DFT results

At the DFT-PBEsol level, Zintl phase sodium thallide shows a density of states within about 0.2 eV of the Fermi level of 0.412 states/eV per atom and a mean Fermi velocity of 6.609 10⁵ m/s. According to DFT-PBEsol, hexagonal WSi2 (P6222) (remark: doubtful: the gap is so narrow that the bands may be crossed or inverted) has a computed smallest direct gap of 0.664 eV.